Relaxed structures from a DFT study of the step H* + H* → H2(g) (at two top atoms that face each other across a trough (Ge-H and Ge-H)) on H-covered Si(110)

They can include metastable forms, forms that only their symmetry keeps from distorting, and reference structures, such as a clean host or a free molecule. Many lattices were held, and may come from another functional. Learned potentials proposed many of the starting structures, and made any amorphous part.

A slab (2 Ge, 24 H and 58 Si atoms), relaxed in r2SCAN+rVV10 with the first 24 atoms held:
84
Lattice="11.5311 0 0 0 10.8716 0 0 0 20" pbc="T T F"
H 0 0.499 4.75
H 3.844 0.499 4.75
H 7.687 0.499 4.75
H 1.922 3.578 4.75
H 5.766 3.578 4.75
H 9.609 3.578 4.75
H 0 5.934 4.75
H 3.844 5.934 4.75
H 7.687 5.934 4.75
H 1.922 9.014 4.75
H 5.766 9.014 4.75
H 9.609 9.014 4.75
Si 0 1.359 5.967
Si 3.844 1.359 5.967
Si 7.687 1.359 5.967
Si 1.922 2.718 5.967
Si 5.766 2.718 5.967
Si 9.609 2.718 5.967
Si 0 6.795 5.967
Si 3.844 6.795 5.967
Si 7.687 6.795 5.967
Si 1.922 8.154 5.967
Si 5.766 8.154 5.967
Si 9.609 8.154 5.967
Si 3.844 -0.001 7.879
Si 1.922 4.077 7.878
Si 5.765 4.077 7.878
Si 9.609 4.079 7.877
Si 0 5.433 7.876
Si 3.844 5.435 7.878
Si 7.687 5.435 7.878
Si 1.922 9.514 7.878
Si 5.765 9.514 7.88
Si 9.61 9.514 7.876
Si 0 10.87 7.876
Si 7.687 10.87 7.879
Si 3.844 1.359 9.798
Si 7.689 1.361 9.794
Si 11.529 1.36 9.79
Si 1.921 2.715 9.793
Si 5.766 2.717 9.796
Si 9.609 2.72 9.793
Si 0 6.793 9.792
Si 3.842 6.796 9.794
Si 7.688 6.797 9.793
Si 1.92 8.151 9.794
Si 5.765 8.154 9.798
Si 9.611 8.152 9.791
Si 7.692 0 11.71
Si 11.528 0.002 11.707
Si 1.92 4.071 11.711
Si 5.767 4.086 11.705
Si 9.608 4.078 11.713
Si 0.001 5.434 11.711
Si 3.841 5.426 11.702
Si 7.688 5.44 11.711
Si 1.916 9.514 11.709
Si 5.768 9.517 11.715
Si 9.611 9.51 11.708
Si 3.84 10.868 11.715
Si 3.814 1.347 13.633
Si 7.718 1.347 13.63
Si 11.529 1.366 13.617
Si 1.914 2.707 13.622
Si 9.616 2.71 13.622
Ge 3.84 6.81 13.647
Si 7.693 6.805 13.622
Si 11.524 6.801 13.62
Si 9.61 8.145 13.618
Si 1.888 8.167 13.629
Si 5.794 8.166 13.631
Ge 5.766 2.704 13.652
H 3.804 0.47 14.843
H 7.731 0.47 14.839
H 11.527 0.493 14.83
H 1.914 3.578 14.837
H 9.615 3.58 14.837
H 7.693 5.934 14.836
H 11.526 5.931 14.835
H 1.876 9.043 14.839
H 5.804 9.041 14.842
H 9.613 9.017 14.832
H 5.767 3.606 14.901
H 3.839 5.908 14.896

A slab (2 Ge, 24 H and 58 Si atoms), relaxed in rev-vdW-DF2 with the first 24 atoms held:
84
Lattice="11.5311 0 0 0 10.8716 0 0 0 20" pbc="T T F"
H 0 0.499 4.75
H 3.844 0.499 4.75
H 7.687 0.499 4.75
H 1.922 3.578 4.75
H 5.766 3.578 4.75
H 9.609 3.578 4.75
H 0 5.934 4.75
H 3.844 5.934 4.75
H 7.687 5.934 4.75
H 1.922 9.014 4.75
H 5.766 9.014 4.75
H 9.609 9.014 4.75
Si 0 1.359 5.967
Si 3.844 1.359 5.967
Si 7.687 1.359 5.967
Si 1.922 2.718 5.967
Si 5.766 2.718 5.967
Si 9.609 2.718 5.967
Si 0 6.795 5.967
Si 3.844 6.795 5.967
Si 7.687 6.795 5.967
Si 1.922 8.154 5.967
Si 5.766 8.154 5.967
Si 9.609 8.154 5.967
Si 0 0.002 7.89
Si 3.844 0.002 7.893
Si 7.688 0.002 7.891
Si 1.923 4.074 7.892
Si 5.765 4.074 7.891
Si 9.609 4.076 7.89
Si 0 5.436 7.89
Si 3.844 5.438 7.892
Si 7.686 5.438 7.891
Si 1.922 9.51 7.892
Si 5.765 9.51 7.893
Si 9.61 9.511 7.89
Si 3.844 1.356 9.823
Si 7.689 1.359 9.819
Si 11.529 1.359 9.816
Si 1.921 2.717 9.819
Si 5.766 2.719 9.82
Si 9.609 2.723 9.819
Si 0 6.79 9.818
Si 3.842 6.793 9.821
Si 7.688 6.795 9.818
Si 1.919 8.153 9.82
Si 5.765 8.155 9.822
Si 9.611 8.154 9.816
Si 7.693 0.003 11.745
Si 11.528 0.007 11.744
Si 1.92 4.068 11.75
Si 5.767 4.081 11.742
Si 0.001 5.438 11.75
Si 3.841 5.43 11.742
Si 7.688 5.444 11.748
Si 1.915 9.509 11.747
Si 9.611 9.507 11.744
Si 9.608 4.075 11.75
Si 5.769 9.513 11.751
Si 3.839 10.869 11.752
Si 3.811 1.337 13.688
Si 7.721 1.339 13.685
Si 11.528 1.361 13.673
Si 1.913 2.71 13.677
Ge 5.766 2.705 13.71
Si 9.615 2.715 13.676
Ge 3.843 6.807 13.71
Si 7.696 6.8 13.676
Si 11.523 6.798 13.676
Si 1.887 8.173 13.686
Si 5.799 8.173 13.688
Si 9.611 8.151 13.672
H 3.799 0.441 14.899
H 7.736 0.44 14.895
H 11.525 0.468 14.887
H 1.914 3.6 14.894
H 9.613 3.603 14.894
H 7.696 5.91 14.893
H 11.524 5.909 14.893
H 9.613 9.043 14.887
H 1.871 9.071 14.896
H 5.812 9.07 14.899
H 5.768 3.626 14.961
H 3.841 5.885 14.961

A slab (2 Ge, 24 H and 58 Si atoms), relaxed in PBEsol with the first 24 atoms held:
84
Lattice="11.5311 0 0 0 10.8716 0 0 0 20" pbc="T T F"
H 0 0.499 4.75
H 3.844 0.499 4.75
H 7.687 0.499 4.75
H 1.922 3.578 4.75
H 5.766 3.578 4.75
H 9.609 3.578 4.75
H 0 5.934 4.75
H 3.844 5.934 4.75
H 7.687 5.934 4.75
H 1.922 9.014 4.75
H 5.766 9.014 4.75
H 9.609 9.014 4.75
Si 0 1.359 5.967
Si 3.844 1.359 5.967
Si 7.687 1.359 5.967
Si 1.922 2.718 5.967
Si 5.766 2.718 5.967
Si 9.609 2.718 5.967
Si 0 6.795 5.967
Si 3.844 6.795 5.967
Si 7.687 6.795 5.967
Si 1.922 8.154 5.967
Si 5.766 8.154 5.967
Si 9.609 8.154 5.967
Si 3.844 0 7.88
Si 7.687 -0.001 7.879
Si 1.923 4.077 7.879
Si 5.765 4.077 7.879
Si 9.609 4.078 7.878
Si 0.001 5.433 7.877
Si 3.844 5.436 7.879
Si 7.686 5.435 7.879
Si 1.922 9.513 7.879
Si 5.765 9.513 7.88
Si 9.61 9.513 7.877
Si 0 10.87 7.877
Si 3.844 1.359 9.799
Si 7.689 1.361 9.795
Si 11.529 1.361 9.791
Si 1.921 2.715 9.795
Si 5.766 2.717 9.797
Si 9.609 2.72 9.795
Si 0 6.792 9.793
Si 3.843 6.795 9.797
Si 7.688 6.797 9.794
Si 1.92 8.151 9.795
Si 5.765 8.154 9.799
Si 9.611 8.151 9.792
Si 7.692 0 11.711
Si 11.528 0.003 11.708
Si 1.921 4.072 11.713
Si 5.767 4.084 11.709
Si 9.608 4.077 11.715
Si 0.001 5.434 11.713
Si 3.842 5.428 11.708
Si 7.688 5.44 11.713
Si 1.916 9.512 11.711
Si 5.768 9.517 11.717
Si 9.611 9.51 11.709
Si 3.84 10.868 11.716
Si 3.814 1.346 13.634
Si 7.718 1.346 13.632
Si 11.529 1.365 13.62
Si 1.914 2.707 13.625
Si 9.616 2.71 13.624
Si 7.694 6.805 13.624
Si 11.525 6.801 13.623
Si 9.611 8.146 13.62
Si 1.891 8.166 13.632
Si 5.795 8.167 13.634
Ge 5.766 2.702 13.655
Ge 3.843 6.811 13.654
H 11.527 0.482 14.843
H 1.915 3.587 14.85
H 7.693 5.925 14.849
H 11.526 5.922 14.849
H 9.613 9.028 14.844
H 3.803 0.46 14.854
H 7.731 0.458 14.851
H 5.766 3.61 14.909
H 9.614 3.589 14.85
H 3.842 5.902 14.908
H 1.876 9.054 14.851
H 5.807 9.052 14.855
